Task: estimate the hybrid DFT (HSE06) result for Mn2CoAl (F-43m) ((110)-plane biaxial strain: +3%).
Answer: E_strained − E_unstrained 13.36 meV atom⁻¹ and mean in-plane stress σ∥ (positive = tensile) 5.748 GPa

Task: estimate the MACE-MPA-0 (machine-learned potential) result for CuZn2GaTe4 (I-42m) (+1.6% biaxial strain in the (100) plane).
Answer: E_strained − E_unstrained 2.539 meV atom⁻¹ and mean in-plane stress σ∥ (positive = tensile) 0.861 GPa

Q: What does DFT (r2SCAN) give for Sc2InN3 (P-3m1) ((0001)-plane biaxial strain: -1.2%)?
A: The E_strained − E_unstrained is 5.493 meV atom⁻¹ and the mean in-plane stress σ∥ (positive = tensile) is -5.947 GPa.

Task: estimate the DFT (PBEsol) result for wurtzite zinc monoxide (P6_3mc) (ε_[11-20] = +2%, uniaxial).
Answer: E_strained − E_unstrained 1.663 meV atom⁻¹ and uniaxial stress (tension positive) 2.278 GPa

Task: estimate the SevenNet-l3i5 (machine-learned potential) result for ordered In0.4Al0.6As0.6P0.4 (R3m) ((0001)-plane biaxial strain: -0.5%).
Answer: E_strained − E_unstrained 0.497 meV atom⁻¹ and mean in-plane stress σ∥ (positive = tensile) -0.644 GPa

Task: estimate the DFT (r2SCAN) result for Rb2GeF4Br2 (I4/mmm) (+0.75% biaxial strain in the (100) plane).
Answer: E_strained − E_unstrained 0.295 meV atom⁻¹ and mean in-plane stress σ∥ (positive = tensile) 0.250 GPa

Task: estimate the PET-OMat-S (machine-learned potential) result for MnOsAl (P4/nmm) (+2% uniaxial strain along [100], other dimensions held).
Answer: E_strained − E_unstrained 6.055 meV atom⁻¹ and uniaxial stress (tension positive) 7.248 GPa

Q: What does DFT (r2SCAN) give for Cd3ZnSe3Te (Pm) (-0.8% biaxial strain in the (010) plane)?
A: The E_strained − E_unstrained is 0.858 meV atom⁻¹ and the mean in-plane stress σ∥ (positive = tensile) is -0.596 GPa.

Q: What does PET-MAD-S 1.6 (machine-learned potential) give for CsRbK4Te2H2 (I4/mmm) (-1.5% uniaxial strain along [110])?
A: The E_strained − E_unstrained is 0.630 meV atom⁻¹ and the uniaxial stress (tension positive) is -0.413 GPa.

Task: estimate the DFT (PBEsol) result for Nb2FePtSn2 (I-42d) (+3% biaxial strain in the (100) plane).
Answer: E_strained − E_unstrained 28.44 meV atom⁻¹ and mean in-plane stress σ∥ (positive = tensile) 7.947 GPa

Task: estimate the N12 result for ordered In0.5Al0.5P (P3m1) ((0001)-plane biaxial strain: -1.5%).
Answer: E_strained − E_unstrained 5.585 meV atom⁻¹ and mean in-plane stress σ∥ (positive = tensile) -2.723 GPa

Task: estimate the PET-OMat-S (machine-learned potential) result for Al2B4N3P3 (C222) (ε_[100] = -1.5%, uniaxial).
Answer: E_strained − E_unstrained 2.285 meV atom⁻¹ and uniaxial stress (tension positive) -4.705 GPa

Task: estimate the r2SCAN+rVV10 result for Sn2PtS3Se3 (Cm) ((001)-plane biaxial strain: -1%).
Answer: E_strained − E_unstrained 2.374 meV atom⁻¹ and mean in-plane stress σ∥ (positive = tensile) -1.657 GPa

Q: What does DFT (r2SCAN) give for ordered In0.5Al0.5N (Pmc2_1) (-2.4% biaxial strain in (010), no Poisson relaxation)?
A: The E_strained − E_unstrained is 20.14 meV atom⁻¹ and the mean in-plane stress σ∥ (positive = tensile) is -10.68 GPa.

Task: estimate the PET-MAD-S 1.6 (machine-learned potential) result for Zr2N2Te (P6_3/mmc) ((0001)-plane biaxial strain: +2%).
Answer: E_strained − E_unstrained 11.13 meV atom⁻¹ and mean in-plane stress σ∥ (positive = tensile) 5.138 GPa

Task: estimate the GFN1-xTB (tight binding) result for InGa2N3 (P3m1) (+2.4% biaxial strain in (0001), no Poisson relaxation).
Answer: E_strained − E_unstrained 10.29 meV atom⁻¹ and mean in-plane stress σ∥ (positive = tensile) 4.536 GPa

Task: estimate the GFN1-xTB (tight binding) result for GaAl5PAs5 (P3m1) (-1.2% biaxial strain in the (0001) plane).
Answer: E_strained − E_unstrained 2.908 meV atom⁻¹ and mean in-plane stress σ∥ (positive = tensile) -1.810 GPa

Q: What does DFT (PBEsol) give for Ga3NP2 (I-4m2) (ε_[001] = -3%, uniaxial)?
A: The E_strained − E_unstrained is 4.987 meV atom⁻¹ and the uniaxial stress (tension positive) is -2.899 GPa.

Task: estimate the DFT (r2SCAN) result for La2Y2O4TeSe (Amm2) ((001)-plane biaxial strain: +2%).
Answer: E_strained − E_unstrained 9.203 meV atom⁻¹ and mean in-plane stress σ∥ (positive = tensile) 3.562 GPa

Task: estimate the r2SCAN+D3(BJ) result for Sr2H4SeS3 (Cm) (uniaxial ε_[001] = -3%, ε⊥ = 0).
Answer: E_strained − E_unstrained 2.252 meV atom⁻¹ and uniaxial stress (tension positive) -1.090 GPa

Task: estimate the DFT (PBEsol) result for wurtzite boron monophosphide (P6_3mc) ((0001)-plane biaxial strain: -2%).
Answer: E_strained − E_unstrained 14.30 meV atom⁻¹ and mean in-plane stress σ∥ (positive = tensile) -10.25 GPa

Q: What does PET-MAD-S 1.6 (machine-learned potential) give for LiC2HO2 (P-1) (uniaxial ε_[100] = +3%, ε⊥ = 0)?
A: The E_strained − E_unstrained is 1.443 meV atom⁻¹ and the uniaxial stress (tension positive) is 1.510 GPa.

Q: What does DFT (PBEsol) give for Y2BiO2 (I4/mmm) (-2.4% biaxial strain in the (100) plane) (remark: doubtful)?
A: The E_strained − E_unstrained is 7.544 meV atom⁻¹.

Q: What does PET-MAD-S 1.6 (machine-learned potential) give for ordered Mg0.5Zn0.5S0.25Te0.75 (Pmm2) (ε_[100] = +2%, uniaxial)?
A: The E_strained − E_unstrained is 1.891 meV atom⁻¹ and the uniaxial stress (tension positive) is 1.034 GPa.

Q: What does DFT (PBEsol) give for Be2ZnSe3 (Cc) ((001)-plane biaxial strain: +2.4%)?
A: The E_strained − E_unstrained is 10.69 meV atom⁻¹ and the mean in-plane stress σ∥ (positive = tensile) is 3.702 GPa.

Q: What does DFT (r2SCAN) give for ordered Ga0.625Al0.375Sb0.5As0.5 (Amm2) (uniaxial ε_[100] = +3%, ε⊥ = 0)?
A: The E_strained − E_unstrained is 8.388 meV atom⁻¹ and the uniaxial stress (tension positive) is 3.364 GPa.

Q: What does DFT (PBEsol) give for BaCdOPo (P6_3mc) ((10-10)-plane biaxial strain: +2.25%)?
A: The E_strained − E_unstrained is 4.943 meV atom⁻¹ and the mean in-plane stress σ∥ (positive = tensile) is 1.197 GPa.

Q: What does DFT (PBEsol) give for ordered ZnS0.5Se0.25Te0.25 (Pm) (uniaxial ε_[100] = +1.6%, ε⊥ = 0)?
A: The E_strained − E_unstrained is 2.202 meV atom⁻¹ and the uniaxial stress (tension positive) is 1.984 GPa.

Task: estimate the DFT (PBEsol) result for AgSc2AsSe2 (I-4m2) (uniaxial ε_[100] = +3%, ε⊥ = 0).
Answer: E_strained − E_unstrained 5.467 meV atom⁻¹ and uniaxial stress (tension positive) 2.159 GPa

Task: estimate the MACE-MPA-0 (machine-learned potential) result for Y6BiO12 (R-3) (ε_[0001] = -1.6%, uniaxial).
Answer: E_strained − E_unstrained 2.196 meV atom⁻¹ and uniaxial stress (tension positive) -3.080 GPa

Task: estimate the PET-OMAD-S+D3(BJ) (machine-learned potential) result for BeZn4S5 (I-4m2) ((001)-plane biaxial strain: +2.4%).
Answer: E_strained − E_unstrained 6.148 meV atom⁻¹ and mean in-plane stress σ∥ (positive = tensile) 2.269 GPa

Task: estimate the DFT (PBEsol) result for R-diniobium pentoxide (C2/m) (ε_[010] = +2%, uniaxial).
Answer: E_strained − E_unstrained 3.686 meV atom⁻¹ and uniaxial stress (tension positive) 4.318 GPa